{"formula": "clean W(110)", "case": "surface W atom (bonded to H and 10 W, and to Cl of the adsorbate; level with the adsorbate-free surface's top heavy atom) beside reacted HCl (split into Cl (on W) and H (on W)), coverage 0.88 × 10¹⁴ cm⁻²", "xc": "r²SCAN on r²SCAN+rVV10 geometries", "remark": "other products may be lower", "Q_Bader of W (ground state) [e]": 0.24, "final-state Bader charge of W, including the core-hole charge [e]": -0.32}